Computed values

Calculations on Hg₂SeTe (P3m1) with Stillinger-Weber (force field) yield an average volume per atom of 30.8 Å^3/atom.